r2SCAN+U fit to orders predicts that SrV2O5 (strontium vanadium oxide) [Pmmn] (transition: Néel) has a T_N^MF (total-energy mapping) of 106 K, a θCW (fit to energies of magnetic configurations) of -26 K, a spin-wave bandwidth (total-energy mapping method) of 77 meV and a magnon velocity from energy mapping of 18.8 km/s.